Simulation summary

Q: What does r2SCAN+rVV10 give for LiCaH3 (R-3c)?
A: The formation energy is -0.59 eV per atom.